DFT results

DFT (PBEsol) gives SrRhO (P4₂/mmc, #131) a formation enthalpy of -1.3 eV per atom. hybrid DFT (HSE06) predicts that Ba₂H₂O₂BrCl (P3m1, #156) (1/1 superlattice) has an electron effective mass of 0.40 m_0.